Within r2SCAN meta-GGA, KCuSe (P63/mmc) is found to have a Fröhlich coupling α of the electrons of 0.50, a binding of the electrons' large polaron of 11.3 meV, a Fröhlich coupling α of the holes of 0.98, a binding of the holes' large polaron of 22.1 meV, a mean energy of the longitudinal polar phonons of 22 meV and an electronic permittivity behind the polarons of 6.56.
Ni3H5 (R-3m) was studied in r2SCAN meta-GGA, where its net magnetic moment equals 0.00 μB per atom.